goethite (HFeO₂) (Pnma, no. 62); DFT-PBE (remark: not the ground state; doubtful); electronic density of states near the Fermi level (within about 0.4 eV) 0.743 states/eV per atom; spin polarization near EF -25.28 %
Os₂In₂O₇ (Fd3̄m, no. 227), at the lattice parameters of Bi₂Os₂O₇; DFT-PBEsol; electronic density of states near the Fermi level (within about 0.4 eV) 0.677 states/eV per atom; spin polarization near EF -8.87 %; maximum local spin moment 0.541 μ_B
LiTi8O13 (R-3), at 4 GPa; DFT-PBE; electronic density of states near the Fermi level (within about 0.4 eV) 0.287 states/eV per atom
Nb4AlTe8 (F-43m), -3% biaxial strain in the (111) plane; rev-vdW-DF2; electronic density of states near the Fermi level (within about 0.4 eV) 0.478 states/eV per atom
ordered PdTe₀.₅Se₁.₅ (P2₁, no. 4), (010) in-plane biaxial strain of +2.4%; DFT-PBE; electronic density of states near the Fermi level (within about 0.4 eV) 0.553 states/eV per atom
Al₁₂CuIr₃ (Pmm2, no. 25), under 2.5 GPa; r2SCAN+rVV10; electronic density of states near the Fermi level (within about 0.4 eV) 0.220 states/eV per atom
SnSi₁₁ (P3m1, no. 156), under biaxial strain of -2.25% in the (0001) plane, other dimensions fixed; GFN1-xTB (tight binding); electronic density of states near the Fermi level (within about 0.4 eV) 0.125 states/eV per atom; strain energy 14.85 meV per atom; average of the two in-plane principal stresses (tension taken as positive) -4.773 GPa
ordered Zr₀.₁₂₅Ti₀.₈₇₅N (C2/m, no. 12), (001) in-plane biaxial strain of +1%; PW91; electronic density of states near the Fermi level (within about 0.4 eV) 0.409 states/eV per atom
AlB₅N₅P (P3m1, no. 156); rev-vdW-DF2; electronic density of states near the Fermi level (within about 0.4 eV) 0.278 states/eV per atom
Zr3Al3C5 (P63/mmc), +1% biaxial strain in the (0001) plane; DFT-PBEsol; electronic density of states near the Fermi level (within about 0.4 eV) 0.097 states/eV per atom; strain energy 3.622 meV per atom; average of the two in-plane principal stresses (tension taken as positive) 4.731 GPa
CoIr₇Zr₄ (C2/m, no. 12); DFT-PBEsol; electronic density of states near the Fermi level (within about 0.4 eV) 1.000 states/eV per atom
Hf8C3N3 (C2/m), +2% biaxial strain in the (001) plane; DFT-PBEsol; electronic density of states near the Fermi level (within about 0.4 eV) 0.426 states/eV per atom; strain energy 13.52 meV per atom; average of the two in-plane principal stresses (tension taken as positive) 8.120 GPa
ReMo₃S₈ (P6̄m2, no. 187), uniaxially strained by +1% along [112̄0]; rev-vdW-DF2; electronic density of states near the Fermi level (within about 0.4 eV) 0.256 states/eV per atom
Sr2CaRu3O9 (Cmmm); DFT-PBEsol; electronic density of states near the Fermi level (within about 0.4 eV) 0.613 states/eV per atom; spin polarization near EF 1.92 %; maximum local spin moment 0.784 μ_B
Hf₅Ta₃Si₈ (Pmm2, no. 25); DFT-r2SCAN; electronic density of states near the Fermi level (within about 0.4 eV) 0.451 states/eV per atom
Au9InSn2 (P2), +1.2% biaxial strain in the (001) plane; DFT-PBEsol; electronic density of states near the Fermi level (within about 0.4 eV) 0.310 states/eV per atom; average of the two in-plane principal stresses (tension taken as positive) 1.161 GPa
WHfN₂ (P6̄, no. 174), (0001) in-plane biaxial strain of +2.4%; DFT-PBE; electronic density of states near the Fermi level (within about 0.4 eV) 0.171 states/eV per atom; average of the two in-plane principal stresses (tension taken as positive) 13.43 GPa
ordered Ta₀.₅Nb₀.₅Mo₂P₃ (Cm, no. 8), (100) in-plane biaxial strain of -3%; DFT-PBE (remark: doubtful: the average over energy may be far from the value at the Fermi level itself, and can even change the other way); electronic density of states near the Fermi level (within about 0.4 eV) 0.432 states/eV per atom
Mo3Fe3N (Fd-3m); r2SCAN+rVV10 (remark: not the ground state); electronic density of states near the Fermi level (within about 0.4 eV) 0.734 states/eV per atom; spin polarization near EF -0.77 %; maximum local spin moment 2.517 μ_B
Ta4MoS8 (P-3m1), +0.75% uniaxial strain along [0001]; PBE+D3(BJ); electronic density of states near the Fermi level (within about 0.4 eV) 0.486 states/eV per atom; strain energy 0.153 meV per atom; longitudinal stress in uniaxial tension (+) or compression (−) 0.534 GPa
BiAl₁₀InBa₁₀ (Pmm2, no. 25), (001) in-plane biaxial strain of +1.6%; DFT-PBE; electronic density of states near the Fermi level (within about 0.4 eV) 0.532 states/eV per atom
MoW₂N₃ (R32, no. 155), 42% unlike-species pairs, R32 ordering; DFT-r2SCAN; electronic density of states near the Fermi level (within about 0.4 eV) 0.516 states/eV per atom
Pt₃Fe (P4/mmm, no. 123), under 4.5 GPa; DFT-r2SCAN; electronic density of states near the Fermi level (within about 0.4 eV) 0.694 states/eV per atom; maximum local spin moment 3.512 μ_B [expt.: Pt3Fe (Cu3Au type, Pm-3m) at ambient pressure: ordered moment = 3.3 μB (for Fe, 0 K, saturation moment)]
Al₃Ti₃C₅ (P6₃/mmc, no. 194), at the lattice parameters of Hf₃Al₃C₅; r2SCAN+SOC; electronic density of states near the Fermi level (within about 0.4 eV) 0.143 states/eV per atom